Computed values

Task: estimate the r2SCAN+rVV10 result for the reaction AlHMe2 → AlMe2* + H* (AlHMe2 = hydridodimethylaluminium) at a full inhibitor layer of butanethiol (bound by BuSH → C4H9S* + ½ H2; 6.1 per nm²) on Cu(111) (clean surface) (simulation cell cross-section 1.48 nm²).
Answer: Bader charge of the reacting Cu atom at the transition state 0.00 e, Bader charge of the reacting Al atom at the transition state 2.35 e and Bader charge of the reacting H atom at the transition state -0.39 e